Formula	Symmetry	System	Functional	Remark	Result
hafnon (HfSiO4)	-	B atom occupying a Si lattice site neighboring antisite Si on the Hf sublattice, charge -1, Cs symmetry, local vibrational mode: the 2nd highest of 3, mainly a stretch of O-B, in a phonon gap	r2SCAN meta-GGA	its lab check passed, but had no case like this	harmonic vibrational frequency 832 cm⁻¹; harmonic frequency calculated in the 96-atom host supercell with one k-point 826 cm⁻¹; harmonic LVM frequency for ¹⁰B instead of ¹¹B at the defect B site 843 cm⁻¹
gallium zinc oxide (amorphous, 1 Ga per 1 Zn)	-	Ga atom (neighbours O at 1.85, 1.87 and 1.90 Å; H at 1.63 Å; nearest metal Zn at 2.95 Å; 1.63 Å from the defect) at an O vacancy holding one H (charge 0; as H on metal; the missing O was bonded to 3 Ga; nearest metals Ga at 1.9 Å, Ga at 2.0 Å, Ga at 2.4 Å, Zn at 2.9 Å and Zn at 3.4 Å)	r2SCAN meta-GGA	a learned potential made the glass; it may ionize in a larger cell; this form is never the stable one in HSE06	l = 0 component of the spin population in the atom's PAW augmentation sphere 0.066 electrons; l = 1 projected spin population in the atom's PAW augmentation sphere 0.047 electrons; on-site d spin population (PAW sphere) 0.001 electrons
hexagonal La2O3	P-3m1	Ni atom occupying a La lattice site, charge +1, spin 2, about Cs symmetry, nucleus: O with 1 Ni at 1.93 Å and 3 La at 2.35 Å, 1.93 Å from the atom with the most spin	DD-PBE0 on HSE06 geometries	a lower, rearranged state exists	¹⁷O A_iso -13.0 MHz; anisotropic ¹⁷O hyperfine coupling constant b (A∥ = a + 2b) -6.32 MHz; oxygen-17 quadrupole coupling constant (QCC) -4.17 MHz; net unpaired spin inside the atomic Voronoi polyhedron 0.170 electrons
indium zinc oxide (amorphous, 2 In per 1 Zn)	-	O atom (bonded to 2 In and 2 Zn; 3.74 Å from the defect) at interstitial H (charge +1; as a hydroxyl; nearest metals In at 2.5 Å, In at 2.6 Å, Zn at 2.7 Å, In at 2.8 Å and Zn at 2.9 Å)	r2SCAN meta-GGA	not checked against measurements; a learned potential made the glass; without the cell's charged background, about 0.2 eV higher per unit of positive charge; with the core hole its sign may differ	O 1s binding energy shift in the initial-state approximation, relative to the O mean in the pristine film 0.26 eV; O 1s BE shift (initial state only, same atom, defective minus pristine) 0.12 eV
reactant complex of the gas-phase oxidative addition NbHCp2 + HCl → NbH2Cp2Cl	-	triplet state	PBE0-D3(BJ)//ωB97X-D3(BJ)	not checked against measurements	ΔH_298 with respect to the isolated reactants -37.9 kJ/mol
amorphous phase of In-Ga-Zn-O with 2:1:3 cation stoichiometry	-	In atom (bonded to 5 O at 2.07 to 2.24 Å), non-defective cell, melt-quench realization 4	HSE06 on r²SCAN geometries	such values missed their lab check, which had only other elements; a learned potential made the glass	¹¹⁵In C_Q 255 MHz
Si2Cl6* → 2 SiCl3* at the Co/Si-terminated CoSi(100) surface covered beforehand by 2.6 CH2CHCH2 per square nanometre	-	surface cell area 1.17 nm²	harmonic transition-state theory on rev-vdW-DF2	this method missed its lab check on clean surfaces' barriers; it may split as it lands; may be too fast, as any rise to the separated fragments isn't counted	log10 of the forward rate coefficient in s⁻¹ at 200 °C -2.1; log10 of the forward rate coefficient in s⁻¹ at 300 °C 0.6; log10 of the forward rate coefficient in s⁻¹ at 400 °C 2.4
NH2 adsorbed on hydroxylated α-Al2O3(0001), with 5.1 terminal OH and 5.1 bridging OH per nm²	-	coverage 0.73 per nm², intact	rev-vdW-DF2//r²SCAN+rVV10	not checked against measurements; at best metastable, as a reacted form is lower in r2SCAN+rVV10; a bond of the surface opens	adsorption energy, negative when adsorption is favourable -1.02 eV
α-cristobalite SiO2(101) with 4.9 single silanols per nm²	-	band of the Zn-O stretch of OH bonded to Zn (mixed with the Zn-O stretch of O bonded to Si and Zn; one mode per cell) at the reacting site before the step Zn-O-H* + HfCl4 → Zn-O-HfCl3* + HCl (earlier: ZnMe2 binds at O-H and loses Me as CH4, then H2O replaces the grafted group's Me with OH, releasing CH4), 1.6 nm² cell	r²SCAN+rVV10	not checked against measurements; less sure, as it couples to atoms that were held	infrared band strength per cell for out-of-plane polarisation 1.7 km/mol
indium gallium oxide (amorphous, 1 In per 1 Ga)	-	Ga atom (bonded to 4 O; 3.98 Å from the defect) (the higher in coupling of 2 such) at an O vacancy (charge 0; the missing O was bonded to 1 In and 2 Ga; nearest metals Ga at 1.5 Å, Ga at 1.7 Å, In at 2.3 Å, In at 3.5 Å and In at 3.6 Å)	LAK on r²SCAN geometries	such values missed their lab check; a learned potential made the glass	⁷¹Ga NMR quadrupolar coupling parameter C_Q 21.3 MHz
monoclinic ZrO2	P21/c	Pd on Zr's site, charge +2, spin 1, about C1 symmetry, nucleus: Zr with 7 O at 2.03 to 2.33 Å, 2.33 Å from the atom with the most spin	HSE06 hybrid DFT	hardly checked against measurements for such a metal; a lower, rearranged state exists; the isotropic part is numerically unsure by about 3 MHz; the isotropic part lacks core polarization	⁹¹Zr hyperfine interaction tensor eigenvalue closest to zero 7.84 MHz; ⁹¹Zr principal hyperfine coupling constant of intermediate magnitude 8.82 MHz; largest-magnitude principal value of the ⁹¹Zr hyperfine tensor 9.47 MHz
tetragonal Pt2YSi2	I4/mmm	-	TASK	not checked against measurements; the lattice has imaginary phonons at 295 K in one or more functionals	(ρ₀λ)_a, constant mean free path 12.8 ×10⁻¹⁶ Ω m²; c-axis ρ₀λ figure of merit in the constant-mean-free-path approximation 9.06 ×10⁻¹⁶ Ω m²; ρλ averaged over directions at constant λ 11.3 ×10⁻¹⁶ Ω m²
H/Ge(100)-(2×1) at 1 ML coverage (one H on each dimerized Ge)	-	gain peak (mostly the antisymmetric deformation of CH3 bonded to C) in the infrared difference spectrum (after less before, reacting groups only, field normal to the surface, 20 cm-1 line width) of the step Ge-H* + Hf(NEtMe)4 → Ge-NEtMe* + HfH(NEtMe)3, cell area 1.3 nm²	r²SCAN+rVV10	the product may have lower forms	harmonic frequency 1472 cm⁻¹
orthorhombic AlZr	Cmcm	C interstitial defect neighboring an Al monovacancy, in a hole beside the vacant site	RPBE	not checked against measurements	formation energy relative to that of off-center C on Al's site -0.11 eV; formation energy relative to the most stable C site in the extreme Zr-rich limit, where a native defect has zero formation energy 1.28 eV; formation energy relative to the most stable C site in the extreme Al-rich limit, where a native defect has zero formation energy 2.47 eV; relative formation energy of C (most stable site = 0) at chemical potentials midway between the two limits 1.88 eV
one Br atom on free-standing graphene with a 21.8° tilt boundary of pentagons and heptagons	-	-	HSE06-D3(BJ) on r²SCAN+rVV10 geometries	r2SCAN+rVV10 missed the one such barrier measured; bonds of the sheet break open; a lower site may be missing; the atom probably desorbs more easily than it passes; partly strain, at r2SCAN+rVV10's lattice constant	ΔE‡ for passage through the sheet (from the landing site) 11.02 eV
β-Si3N4(10-10) with 4.5 NH2/nm² and 4.5 NH/nm²	-	band of the antisymmetric N-H stretch of hydrogen-bonded NH2 bonded to Si (2 modes per cell) at the reacting site before the step N-H* + SiMe3(NMe2) → N-SiMe3* + HNMe2, cell area 1.3 nm²	HSE06-D3(BJ)	not checked against measurements	infrared band strength per cell for out-of-plane polarisation 0.3 km/mol